Simulation summary

| formula | space group | method | formation energy [eV atom⁻¹] |
|---|---|---|---|
| Sr2TaSbO6 | R-3, #148 | r²SCAN | -2.71 |
| K2CaSnCl6 | Fm-3m, #225 | r²SCAN+rVV10 | -2.04 |
| KMgGeP2 | C2/m, #12 | r²SCAN+rVV10 | -0.52 |
| Cs3CdI5 | I4/mcm | r²SCAN+rVV10 | -1.45 |